Calculated properties

compound; symmetry; system; theory; remark; result
normal spinel magnesium aluminum oxide; -; Mn interstitial; r2SCAN with HSE06 band edges; "a lower state may be missing; less sure for a partly filled d or f shell; the host's gap may be too narrow"; "(+2/+1) CTL above the VBM 5.51 eV; (+2/+1) CTL below the CBM 1.67 eV; (+1/0) CTL above the VBM 6.33 eV; (+1/0) CTL below the CBM 0.85 eV"
the reaction Si2H6* → SiH3SiH2* + H* on Ni/Si-terminated NiSi(111) precovered with 1.3 iPr-amd per nm²; -; 1.54 nm² cell, iPr-amd: N,N'-diisopropylacetamidinate; harmonic transition-state theory on optB88-vdW//rev-vdW-DF2; "the same calculation in rev-vdW-DF2 missed its lab check on clean surfaces' barriers; the layer rearranges into a higher form than its reference, and a lower one may exist; the barrier may be far too high, as the top wasn't joined to the reactant; no saddle, as the path falls straight to the products"; log10 of the reverse rate constant in s⁻¹ at 300 °C, per site at unit coverages -1.7
lone Mg ad-atom directly on InAs(110), with no layer in between; -; -; r2SCAN+rVV10; the adatom is metastable, as it's lower once it enters or rearranges the surface; "shortest distance to an As atom at the most stable adsorption site 2.75 Å; adsorption height at the most stable site, measured from the clean surface's topmost atom 0.55 Å; QTAIM (Bader) charge at the minimum-energy site 1.39 e; abs(ms) of the adatom from Hirshfeld partitioning, lowest-energy adsorption site 0.00 μB"
zirconium disilicide; Cmcm; (010) face, C49 structure, axes c < a < b, 22.3 Å slab, with a stepped cut in a cell of 3.67 × 7.37 Å, on one of the slab's two faces, for the Si atom 0.08 Å below the outermost atom; r²SCAN; -; "partial charge from Bader analysis -0.11 e; nearest-neighbour Si-Si distance 2.326 Å"
reaction Ir(C2H4)2(Cp)* → Ir(C2H4)(Cp)* + C2H4* on Ir(111) precovered with 5.6 CO per nm²; -; 1.61 nm² cell; rev-vdW-DF2; "this method missed its lab check on clean surfaces' barriers; DFT didn't follow the whole path"; "energy barrier for the surface reaction from the adsorbed initial state 1.35 eV; apparent activation energy relative to the gas-phase reactant 0.39 eV"
third transition state in the aqueous cleavage of the Si-N bond of Si(OSiH3)(NH2)2-NHSiH3 (a cluster model of silicon oxynitride) by H2F3⁻; -; "3 further explicit waters, etchant at 1 mol/L, associative path; at this point: Si-F forms"; ωB97M-V/SMD//B3LYP-D4; -; "Wiberg bond index of the Si–N bond to the leaving group 0.78; charge of the central Si in Knizia's intrinsic atomic orbital scheme 1.81 e; intrinsic atomic orbital (IAO) charge of the departing nitrogen -1.16 e; WBI of the forming Si–F bond 0.10"
cubic indium(III) phosphide; F-43m; H–S complex (H_{i}–S_{P}), charge 0, atom: P with 4 In at 2.53 to 2.57 Å, 3.1 Å from the defect; HSE06 ΔSCF on r2SCAN geometries; "such values missed their lab check, which had only other elements; one k-point can split like atoms by about 0.3 eV"; P 2p core-level shift relative to the perfect crystal -0.14 eV
gas-phase reaction Ru(C6H6) + C6H5OH → RuH(OC6H5)(C6H6); -; "second reactant: a molecular model of a phenolic hydroxyl; surface modeled: an oxidised carbon mask, or a resist"; ωB97X-D3(BJ) (ωB97X-V for some structures); the new group bends back onto the metal, which a surface may not allow; ΔZPE_rxn 1.4 kJ mol⁻¹
lone Al adatom on stepped Au(111) at the B step (triangular microfacet); -; -; transition-state theory on RPBE with r2SCAN+rVV10's prefactor; "the same calculation in r2SCAN+rVV10 missed its lab check on barriers; the adatom is metastable, as it's lower once it enters or rearranges the surface; only a scale, as the barrier is under 3 kT"; "per-path rate constant for adatom hopping on the terrace at 25 °C 2.1e+12 s⁻¹; per-path rate constant for adatom hopping on the terrace at 100 °C 2.3e+12 s⁻¹; per-path rate constant for adatom hopping on the terrace at 250 °C 2.6e+12 s⁻¹; per-path rate constant for adatom hopping on the terrace at 400 °C 2.8e+12 s⁻¹"
ZnSnO3 in the amorphous state; -; reaction Zn-O + H2O → Zn-OH + H-O of one molecule with one Zn-O bond, at one 2.01 Å bond picked for a low transition state, with the attacked Zn bonded to 4 O, and the leaving O to 2 Sn and 1 Zn at angles of 98° and 132° to the bond; r2SCAN on r2SCAN+rVV10 geometries; "barely checked against measurements; a learned potential made the glass; other bonds change too; probably about 0.2 eV too low, to judge by coupled cluster on molecules; the search is unsure in glasses with a metal"; energy barrier relative to the most stable pre-reaction complex at the bond 0.47 eV
amorphous In-Ga oxide (In:Ga = 2:1); -; "O atom (bonded to 2 In and 1 Ga; 2.75 Å from the defect) at interstitial H (charge -1; as a hydroxyl; nearest metals In at 2.6 Å, In at 2.6 Å, Ga at 2.8 Å, Ga at 2.9 Å and In at 2.9 Å)"; r²SCAN; "not checked against measurements; a learned potential made the glass; it may ionize in a larger cell; metals trap two of the electrons, and in HSE06 such forms are almost never as stable as charge +1; includes a lasting rearrangement of the glass; without the cell's charged background, about 0.2 eV higher per unit of positive charge; with the core hole its sign may differ"; "initial-state chemical shift of the O 1s binding energy from its mean in the defect-free film -0.14 eV; initial-state oxygen 1s core-electron binding energy minus that of the same atom without the defect 0.04 eV"
RuAl(110) (clean surface); -; "surface Ru atom (bonded to 6 Al and 4 Ru, and to C and Co of the adsorbate; level with the adsorbate-free surface's top heavy atom) beside intact adsorbed dicobalt hexacarbonyl tert-butylacetylene, coverage 1.00 per nm²"; PBEsol ΔSCF on r2SCAN+rVV10 geometries; "its lab check passed, but had no case like this; partly dissociated, with a bond stretched by over 18%; its calibration, in a metal, may not carry over; at best metastable, as a reacted form is lower"; Ru 3d5/2 core-level binding energy (CLBE, Fermi-level reference, aligned to one measured peak) 278.96 eV
a-In-Zn-O (cation ratio In:Zn = 5:1); -; "In atom (with a share of the trapped electrons; neighbours O at 2.19, 2.24, 2.28 and 2.38 Å; nearest metal In at 2.81 Å; 2.91 Å from the defect) at interstitial H (charge -1; as a hydroxyl; nearest metals Zn at 2.4 Å, In at 2.6 Å, In at 2.9 Å, In at 3.0 Å and In at 3.0 Å)"; r²SCAN; "such values missed their lab check, which had only other elements; a learned potential made the glass; the structure isn't a minimum in HSE06; it may ionize in a larger cell; metals trap two of the electrons, and in HSE06 such forms are almost never as stable as charge +1; includes a lasting rearrangement of the glass"; "¹¹⁵In quadrupolar coupling constant C_Q -241 MHz; ηQ 0.56"
bare hexagonal La2O3(0001); -; C atom (bonded to 3 H and O) of intact adsorbed MeOH, coverage 0.83 per nm²; r2SCAN ΔSCF on r2SCAN+rVV10 geometries; "its lab check passed, but had no case like this; at best metastable, as a reacted form is lower; a little less sure, as it converged slowly"; binding energy Eb of the carbon 1s level with respect to the vacuum level of the surface without adsorbates (calibrated to one measured line) 291.14 eV
extra Cl atom at an interstitial site in a stack of amorphous HfO2 between TiN(001) electrodes; -; 2.3 Å from the electrode's outer plane at interface 1, 8.6×10¹³ per cm²; LAK; "one site in one model; the defect moves or rebonds away from this site; includes a wider rearrangement of the stack; only its sign was checked against measurements"; electron injection barrier shift (positive = EWF increase) 0.08 eV
monoclinic HfO2; P21/c; Ca on Hf's site next to F on O's site, charge 0, spin 1/2, on the O site with 3 Hf at a mean 2.08 Å, about C1 symmetry, nucleus: F with 2 Hf at 2.09 to 2.22 Å and 1 Ca at 2.23 Å, part of the defect, 2.94 Å from the atom with the most spin; r2SCAN on HSE06 geometries; "this charge is never the stable one; in a test radical the isotropic part was over 25% off the all-electron value"; "Fermi contact hyperfine constant for ¹⁹F -0.32 MHz; anisotropic hf coupling A_aniso of ¹⁹F (A∥ = A_iso + 2A_aniso) 3.18 MHz"